Simulation summary

[DFT-HSE06] tetragonal Cu3Pt2 (P42/m, No. 84), (001) slab, thickness t = 7.6 Å: density of states within about 0.2 eV of the Fermi level = 0.333 states/eV per atom
[DFT-HSE06] rhombohedral LaLuO2 (R-3m, No. 166), (11-20) slab, thickness t = 6.7 Å (remark: doubtful: it includes the strain energy of another functional's geometry): surface energy = 1.41 J/m²
[vdW-DF3-opt2] orthorhombic Al4In4As3Sb5 (Fmm2, No. 42), neutral antisite arsenic on the aluminum sublattice (As_Al) (next to 2 As and 2 Sb), 32-atom supercell, referenced to the pure elements (remark: doubtful: it includes the strain energy of another functional's geometry): formation energy = 1.72 eV
[DFT (LDA)] tetragonal BiAgRb2Cl6 (I4/m, No. 87), sulfur incorporated on the chlorine sublattice (S_Cl) (4-fold site), site fraction 1/18: substitution energy = 2.17 eV
[DFT-HSE06] monoclinic InSc2Mg (C2/m, No. 12): density of states within about 0.4 eV of the Fermi level = 0.582 states/eV per atom, shear modulus (Hill average) = 44.45 GPa, Young's modulus (Hill average) = 108.1 GPa, Poisson's ratio (Hill average) = 0.215, longitudinal speed of sound in a polycrystal = 5.387 km/s, transverse speed of sound in a polycrystal = 3.244 km/s
[r²SCAN+SOC] In2Al2PSb3 (P1), Bi substituting for Sb (site 2 of 3), 1 in 12 (remark: doubtful: it includes the strain energy of another functional's geometry): substitution energy = 0.61 eV
[MACE-MPA-0 (machine-learned potential)] monoclinic Ti6C3O2 (C2/m, No. 12), (110) slab, thickness t = 4.3 Å: surface energy = 2.62 J/m²
[DFT-r2SCAN] tetragonal Zn2Pt2Ba (I4/mmm, No. 139), neutral native platinum interstitial (Pt_i), supercell size: 25 atoms: density of states within about 0.4 eV of the Fermi level = 0.332 states/eV per atom
[PET-MAD-S 1.6 (machine-learned potential)] Mn5Si3-type Ti5Si3, indium incorporated on the titanium sublattice (In_Ti) (15-fold site), site fraction 1/20: substitution energy = 1.77 eV
[DFT-HSE06] Sr2IrPt3Ge4 (C222), Ba substituting for Sr, 1 in 6: density of states within about 0.4 eV of the Fermi level = 0.337 states/eV per atom
[OFR2] Ni2Si (P-62m): formation energy = -0.53 eV per atom [experiment: Ni2Si (anti-PbCl2 type, low-temperature form, Pnma): formation enthalpy -132 kJ/mol (298 K)]
[DFT-r2SCAN] HfTiInN (P-3m1), neutral Ti-on-In antisite, 32-atom cell: mean outward shift of the defect site's first shell of neighbours = -0.008 Å, largest shift of a host atom = 0.053 Å
[DFT-HSE06] ZrTaN3 (Pnma), (100) surface, 11.4 Å film: ionization potential = 6.07 eV
[PET-MAD-S 1.6 (machine-learned potential)] rhombohedral ZrSrPI (R3m, No. 160), (11-20) slab, thickness t = 4.0 Å: surface energy = 0.72 J/m²
[AM05] L12 Ru3Nb, nickel incorporated on the niobium sublattice (Ni_Nb), site fraction 1/8: density of states within about 0.4 eV of the Fermi level = 1.092 states/eV per atom
[DFT-PBEsol] MgLaRhGe2 (I-4m2): formation energy = -0.74 eV per atom
[DFT-PBEsol] monoclinic Cu5Pt (Cm, No. 8), lithium incorporated on the copper sublattice (Li_Cu) (site 5 of 5), site fraction 1/30: density of states within about 0.4 eV of the Fermi level = 0.383 states/eV per atom
[r²SCAN+rVV10+SOC] LuAuAl (P31m): density of states within about 0.4 eV of the Fermi level = 0.442 states/eV per atom
[r²SCAN+D3(BJ)] trigonal Pt5SSe8Te (P3m1, No. 156), neutral platinum vacancy (V_Pt) (site 1 of 5), 45-atom supercell, referenced to the pure elements: formation energy = 3.17 eV
[r²SCAN+SOC] Ta2NbCN2 (P3m1), (11-20) surface, 7.4 Å film (remark: doubtful: it includes the strain energy of another functional's geometry): surface energy = 3.07 J/m²
[DFT-PBEsol] Ga6N2P3As (Cm): formation energy = -0.29 eV per atom
[DFT-r2SCAN] La2Au6Al (P-3m1), neutral Au interstitial, 27-atom cell, from the pure elements: formation energy = 0.86 eV
[HSE06+D3(BJ)] monoclinic V2PtTe6 (C2/m, No. 12), two-dimensional (2D) nanosheet, 1-layer: net magnetic moment = 0.37 μB per atom
[DFT-r2SCAN] rhombohedral AuPd2RhBa6 (R3, No. 146): lattice constant a = 7.932 Å, lattice constant c = 21.54 Å
[DFT-PBEsol] CaCu2Al2 (P4/nmm), neutral N interstitial, 30-atom cell, from the pure elements: formation energy = -0.45 eV
[DFT (LDA)] Tl5Cl3Br2 (C2/m), (010) surface, 6.6 Å film (remark: doubtful: it includes the strain energy of another functional's geometry): surface energy = 0.29 J/m²
[DFT-PBEsol] monoclinic GaAlAg2S4 (C2/m, No. 12) (remark: doubtful): mean electron effective mass = 0.36 electron masses
[DFT-PBEsol] Ti2Al, (010) film, about 9 Å thick, with Ga for the outermost Al: net magnetic moment = 0.11 μB per atom
[DFT-r2SCAN] orthorhombic TaTi2Ge6 (C222, No. 21), (001) slab, thickness t = 6.7 Å: surface energy = 1.66 J/m²
[DFT-HSE06] PdLaSb2, film with its surfaces parallel to the (100) planes, slab thickness of about 9 Å: density of states within about 0.2 eV of the Fermi level = 0.567 states/eV per atom
[DFT-HSE06] tetragonal RuV8 (I4/mmm, No. 139), (101) slab, thickness t = 5.6 Å: calculated band gap = 0.00 eV
[PET-MAD-S 1.6 (machine-learned potential)] cubic GaNbF6 (Fm-3m, No. 225), (001) slab, thickness t = 4.5 Å: surface energy = 0.08 J/m²